SbPO4 (Cmcm); hybrid DFT (HSE06) (remark: doubtful: the result may have an error that comes from the set-up or the analysis); mean distance from the Sb site to its 8 nearest neighbours: 2.485 Å